| formula | system | method | remark | result |
|---|---|---|---|---|
| 6.25 cat.% Gd + 6.25 cat.% Sc co-doped tetragonal HfO2 (P42/nmc) with compensating O vacancies on 3.12% of O sites | σ = 0, single SQS configuration, Hf28Gd2Sc2O62 | r2SCAN | not checked against measurements; the tetragonal cell is distorted, and is tetragonal only on average | average high-frequency dielectric constant ε_∞ 4.65 |
| low-density amorphous InGaZnO4 (5.53 g/cm³) | Ga atom (bonded to 4 O; 3.76 Å from the defect) at an O vacancy (charge 0; the missing O was bonded to 1 Ga and 2 Zn; nearest metals Ga at 1.4 Å, Zn at 1.8 Å, Ga at 2.9 Å, Zn at 3.1 Å and Ga at 3.8 Å) | r2SCAN | such values missed their lab check; a learned potential made the glass | ⁷¹Ga quadrupole coupling constant (C_Q) -14.0 MHz; electric-field-gradient (EFG) asymmetry η 0.78 |
| substrate-free ultrathin HfO2 film (polar orthorhombic Pmn21 parent phase, (100) orientation, 12 cation layers) | indexing cell: 3.4 × 5.1 × 3.8 Å, adsorbates: none | r²SCAN+rVV10 | not checked against measurements | polar displacement at the film center normalized to the bulk value (along the bulk polar direction) 100 %; magnitude of the in-plane cation–anion polar displacement at the film center 0.314 Å; magnitude of the out-of-plane cation–anion polar displacement at the film center 0.000 Å |
| gas-phase reaction GeH2Me2 → GeH2Me + Me | - | a collision-limit estimate on r²SCAN-D4//PBE0-D3(BJ) | not checked against measurements | log10 of an upper bound on the high-pressure rate constant in s⁻¹ at 200 °C -15.1; log10 of an upper bound on the high-pressure rate constant in s⁻¹ at 300 °C -9.2; log10 of an upper bound on the high-pressure rate constant in s⁻¹ at 400 °C -5.1 |
| hexafluoroacetylacetone (enol) adsorbed on Si(100)-(2×1), with one OH and one H on each dimer, and every OH on the same side of the row | intact molecule, surface coverage 0.85 nm^-2 | r²SCAN+rVV10 | at best metastable, as a reacted form is lower in r2SCAN+rVV10 | q_ads (Bader, net) -0.03 e; adsorbate-induced shift of the vacuum level 0.01 eV |
| cleavage of the MoOBr–O bond in gas-phase MoO2Br | - | B2GP-PLYP-D3(BJ)//ωB97X-D3(BJ) | not checked against measurements | bond dissociation energy at 0 K 6.50 eV |
| HCl adsorbed on a free monolayer of WSe2 | coverage 0.66 per nm², intact | ωB97M-V//r²SCAN+rVV10 | not checked against measurements | binding energy to the surface (negative if bound) -0.16 eV |
| stepped 4H-SiC(0001) surface with bilayer steps, H-terminated except at the reaction site | reaction SiH4(g) → SiH3* + H* (dissociative adsorption) at two neighbouring atoms of a step's edge (bare C and bare C), surface cell area 2.62 nm² | RPBE//r²SCAN+rVV10 | r2SCAN+rVV10 missed its lab check on barriers; a spin crossing wasn't calculated; its electronic state is in doubt | activation energy from the adsorbed state 0.35 eV; transition state energy with respect to the isolated reactants 0.47 eV; activation energy of the reverse reaction 3.55 eV; overall barrier height, largest energy difference between any state and a later, higher one 0.47 eV |
| NH2* on N(CH3)2-precovered Mo(110), 2.7 N(CH3)2 nm⁻² | 1.12 nm² surface supercell | r²SCAN+rVV10//rev-vdW-DF2 | the same calculation in rev-vdW-DF2 missed its lab check on clean surfaces | ΔE_form (ref. NH3(g) and H2(g)) -1.27 eV; coverage-induced change in adsorption energy from the clean surface (positive if weaker) 0.04 eV |
| gas-phase addition pathway from RuO4 + H2 to RuH(O)3(OH) | - | transition-state theory with Eckart tunneling on PW6B95-D3(BJ)//ωB97X-D3(BJ) | not checked against measurements; may be far slower at low pressure | log10 of the high-pressure-limit rate constant (cm³ molecule⁻¹ s⁻¹) at 100 °C -42.1; log10 of the high-pressure-limit rate constant (cm³ molecule⁻¹ s⁻¹) at 200 °C -36.7; log10 of the high-pressure-limit rate constant (cm³ molecule⁻¹ s⁻¹) at 300 °C -32.6; log10 of the high-pressure-limit rate constant (cm³ molecule⁻¹ s⁻¹) at 400 °C -29.5 |
| clean (010) face of orthorhombic NiSi (Pnma, shortest axis b) | N atom (bonded to 2 H and C) of intact adsorbed aniline, θ = 0.89 nm⁻² | RPBE ΔSCF on r²SCAN+rVV10 geometries | its lab check passed, but had no case like this; the thin slab distorts; the surface is metastable, as it has a lower form | N 1s BE (vs. E_F, one-point calibration to experiment) 399.92 eV |
| sapphire (Al2O3) | Hf substituting for Al, most stable geometry for each charge state | r2SCAN | not checked against measurements | (0/-) charge transition level above the VBM 6.70 eV; linear pressure coefficient of ε(0/-1) − E_VBM 36 meV/GPa; pressure coefficient of E_C − ε(0/-1) 14 meV/GPa |